{"compound": "Sc8ZrN6", "space_group": "R-3", "method": "hybrid DFT (HSE06)", "calculated electronic band gap [eV]": 0.00}
{"compound": "stannite-type Cu2SiTe4Zn", "method": "HSE06 with spin-orbit coupling", "calculated electronic band gap [eV]": 0.81, "expt.": "band gap 1.47 eV (tetragonal)"}